Calculated properties

At the r²SCAN+rVV10 level, polar orthorhombic HfO₂ (Pca2₁) with N on 3.12% of anion sites, charge-compensated by vacancies on 1.56% of O sites ((111) film at -2% biaxial strain, Hf32O61N2 cell, uniform polarization reversal through the tetragonal structure) (remark: not checked against measurements; the tetragonal structure is distorted) shows a switching barrier of 60.7 meV per formula unit, an energy of the reversed state relative to the start, with the dopants left in place of 29.6 meV per formula unit, a spontaneous polarization (half the charge switched along c) of 52.6 μC/cm² and a spontaneous polarization (normal to the film) of 31.4 μC/cm². According to rev-vdW-DF2, the elementary step W(CH₃)Cl₅* + * → WCl₅* + CH₃* on W(110) (remark: this method missed its lab check; the path may rise further; the barrier may be far too high, as the path may not begin at the reactant's lowest pose; only an estimate, as no saddle converged) has an activation barrier from the adsorbed reactant of 0.36 eV. At the r²SCAN on HSE06 geometries level, Ti on Hf's site next to a vacancy of O in HfO2 (Pca21) (charge -1, spin 1/2, on the O site with 4 Hf at a mean 2.18 Å, about C1 symmetry, nucleus: O with 3 Hf at 2.09 to 2.25 Å and 1 Ti at 2.13 Å, 2.13 Å from the atom with the most spin) (remark: the electron may be partly the host's own; in a test radical the isotropic part was over 25% off the all-electron value) shows an isotropic ¹⁷O hyperfine coupling a of -2.46 MHz and an axial ¹⁷O hyperfine coupling b (A∥ = a + 2b) of -2.51 MHz. According to DFT-r2SCAN, an In atom (bonded to 6 O at 2.09 to 2.36 Å) in amorphous oxide of In and Ga in the atomic ratio 3:1 (defect-free, quenched sample 8) (remark: such values missed their lab check, which had only other elements; a learned potential made the glass) has a quadrupole coupling C_Q of ¹¹⁵In of -212 MHz and a field-gradient asymmetry η of 0.66. At the HSE06-D3(BJ)//r²SCAN+rVV10 level, the etch step (*O)2SiF2 + F(g) → (*O)SiF3 + *O• (F• breaking the Si-O back bond, from the Si side; once the site has reacted with 1 HF) on amorphous SiO₂ with 4.1×10¹⁴ F atoms/cm² (at a site where one Si atom starts bonded to F at 1.56, F at 1.57, O at 1.60, O at 1.60 Å, 1.45 nm² cell) (remark: not checked against measurements; one patch of a glass that a learned potential made; one site of one small amorphous model; the surface is metastable, as it has a lower form) shows an adsorption energy before reaction (negative if bound) of -0.10 eV and a reaction energy (from the separated reactants to the product) of -0.83 eV. According to rev-vdW-DF2 on r²SCAN+rVV10 geometries, one H2 molecule in amorphous Hf2Si2O5N2 (at one cell's bottleneck, in a ring of 3 Hf, 2 Si, 1 N and 4 O atoms, centred 1.57 Å from the nearest atom of the undisturbed glass, closest contact H to O 1.69 Å) (remark: not checked against measurements; a learned potential made the glass; bonds of the glass change) has a barrier to permeation (highest point of the easiest path through the glass, relative to the free gas) of 1.71 eV and a barrier to diffusion (highest point of the easiest path through the glass, relative to the lowest site) of 1.97 eV. According to rev-vdW-DF2, an ordered monolayer of the phosphonic acid C11H26NO3P (R-PO(OH)2 → RPO3H* + ½ H2, R = 11-aminoundecyl) on clean gold (111) surface (4.58 molecules per nm², 1 per cell) (remark: this kind of calculation missed its lab check; without the herringbone reconstruction) has a monolayer thickness (from the uncoated surface's top atom to the molecules', not counting H) of 15.2 Å. According to LAK on r²SCAN geometries, an In atom (bonded to 6 O; 2.82 Å from the defect) at interstitial H (charge -1; as a hydroxyl; nearest metals Ga at 2.4 Å, Ga at 2.7 Å, In at 2.8 Å, In at 3.0 Å and Ga at 3.1 Å) in amorphous multicomponent oxide with In, Ga and Zn cations in a mole ratio of 1:4:1 (remark: such values missed their lab check, which had only other elements; a learned potential made the glass; metals trap two of the electrons, and in HSE06 such forms are almost never as stable as charge +1) has a quadrupole coupling C_Q of ¹¹⁵In of 303 MHz. According to DFT-HSE06, an O atom (bonded to 1 H at 0.97 Å, 2 Zn at 1.96 to 2.05 Å and 1 Ga at 2.09 Å; bonded to the added H; 1.1 Å into the amorphous InGaZnO4 from the interface) at interstitial H (charge +1; 1.0 Å into the amorphous InGaZnO4 from the interface) in a stack of amorphous HfO₂ film on amorphous InGaZnO₄ (remark: one small model of the interface) has an intrinsic-atomic-orbital (IAO) charge of O (ground state) of -0.95 e. At the DFT-HSE06 level, the sulfur-vacancy pair (S(O)–V(Zn)) in wurtzite zinc oxide (No. 186) (in its lowest form at each charge) (remark: not checked against measurements) shows a lowest principal value of the elastic dipole (positive if it expands the crystal) (charge 0) of -2.2 eV, a middle principal value of the elastic dipole (positive if it expands the crystal) (charge 0) of 6.4 eV and a highest principal value of the elastic dipole (positive if it expands the crystal) (charge 0) of 9.0 eV. According to DD-RSH-CAM, a palladium dopant on a molybdenum site (Pd(Mo)) in 3R-molybdenum disulfide (No. 160) has a distance from the Pd atom to its nearest neighbour, S (charge 0) of 2.31 Å, a displacement of the Pd atom from the lattice site (charge 0) of 0.53 Å, a distance from the Pd atom to its nearest neighbour, S (charge -1) of 2.31 Å, a displacement of the Pd atom from the lattice site (charge -1) of 0.58 Å, a distance from the Pd atom to its nearest neighbour, S (charge -2) of 2.31 Å and a displacement of the Pd atom from the lattice site (charge -2) of 0.61 Å. According to HSE06 on r²SCAN geometries, a Ga atom (bonded to 4 O; 3.65 Å from the defect) at interstitial H (charge -1; as H on metal; nearest metals Zn at 1.6 Å, Zn at 1.7 Å, In at 3.1 Å, In at 3.4 Å and Zn at 3.4 Å) in amorphous multicomponent oxide with In, Ga and Zn cations in a mole ratio of 5:1:6 (remark: such values missed their lab check; a learned potential made the glass; usually not the lowest form at this charge; includes a lasting rearrangement of the glass) has a quadrupole coupling C_Q of ⁷¹Ga of -9.8 MHz.